Calculated properties

r²SCAN on r²SCAN+rVV10 geometries run on clean (0001) surface of cobalt, surface Co atom (bonded to 9 Co, and to Si and I of the adsorbate; 0.1 Å above the adsorbate-free surface's top heavy atom; one of 2 alike) beside reacted SiI4 (split into Si (on Co) and 4 × I (on Co)), coverage 1.19 per nm² (remark: other products may be lower) finished: Bader charge of Co (ground state) = -0.07 e, Bader charge of Co (with the core hole, counting its charge) = -0.13 e, local spin moment of Co (ground state) = 1.62 μB, local spin moment of Co (with the core hole) = 0.32 μB